Computed values

We ran DFT-r2SCAN on Zr8SnSi7 (P-1) and found that its ρ$_{calc}$ is 5.91 g/cm^3, its energy above the convex hull of competing phases is 50 meV/atom, its E$_{coh}$ per atom is 5.98 eV/atom and its DOS at E$_{F}$ is 0.23 per eV per atom.
We ran DFT-r2SCAN on Ag$_{2}$Ba$_{4}$O (P2$_{1}$/m) and found that its ρ$_{calc}$ is 4.66 g/cm^3, its energy above the convex hull of competing phases is 44 meV/atom, its E$_{coh}$ per atom is 3.29 eV/atom and its DOS at E$_{F}$ is 0.50 per eV per atom.